Computed values

At the DFT (r2SCAN) level, CuAgGeS2Te (Cm) shows a mean electron effective mass of 0.12 electron masses.
At the DFT (r2SCAN) level, Naples yellow (Pb2Sb2O7) (C2/m, no. 12) (remark: doubtful) shows a mean electron effective mass of 0.54 electron masses.
According to DFT (LDA), ZnAg2SiS4 (I-4, no. 82) has a mean electron effective mass of 0.19 electron masses.
According to DFT (PBEsol), AuSr2O2F (R-3m, no. 166) has a mean electron effective mass of 0.71 electron masses.